Calculated properties

We ran r2SCAN on Au2GdSi2 (No. 139) and found that its absorption cross section per particle volume (C_abs/V) for a small sphere immersed in water, 400 to 700 nm is 14 μm²/μm³ and its absorption cross section per particle volume (C_abs/V) for a small sphere immersed in water, 700 to 1350 nm is 6.0 μm²/μm³.